First-principles data

| crystal | symmetry | system | functional | remark | substitution energy [eV] |
|---|---|---|---|---|---|
| Cd$_{3}$Zn$_{4}$Se$_{7}$ | R3 | substitutional Hg impurity at the Cd site (Hg$_{\mathrm{Cd}}$), site fraction 1/6 | SCAN+rVV10 | doubtful: it includes the strain energy of another functional's geometry | 0.99 |
| CrTa2NbC4 | R3m | W substituting for Nb, 1 in 4 | HSE06 | - | 1.79 |